We ran r2SCAN on Mn substituting for Si at the (101) twin boundary in C54 TiSi2 (most stable site, one solute atom per 0.80 nm², with a the shortest axis and c the longest) and found that its minimum Mn-Si distance from the solute is 2.48 Å, its minimum Mn-Ti distance from the solute is 2.67 Å, its Bader charge on the Mn solute atom is 0.15 e, its local magnetic moment of the Mn solute from Hirshfeld analysis is 3.28 μB and its Voronoi volume of the Mn solute is 13.8 Å³.